DFT results

tantalum tungsten vanadium carbide Ta₂W₂VC₅ (I4/mmm, #139), neutral interstitial O, supercell of 50 atoms; DFT-HSE06 (remark: doubtful: the cells may differ in a second way, such as a distortion that only some of them made, so their differences needn't come from the stated change); electronic DOS in a window of about ±0.4 eV centered on the Fermi energy 0.319 states/eV per atom
CoPdNi4 (P3m1), (11-20) surface, 6.3 Å film; DFT-PBEsol; average nearest-neighbour interatomic distance 2.372 Å; film thickness t from the outermost nuclear positions 5.524 Å; shortest interatomic distance d_min 2.299 Å
Hf₈Ni₆CuAu intermetallic (Cm, #8); DFT-HSE06 (remark: doubtful: it includes the strain energy of another functional's geometry); ΔE_mix vs. Pm Hf₄Ni₃Au and Pm Hf₄Ni₃Cu 0.250 meV/atom
Pd₃Cu₇ intermetallic (P1̄, #2), Zn replacing Pd (next to 12 Cu), sublattice concentration 1/9; PET-OMat-S (machine-learned potential); substitutional energy 0.05 eV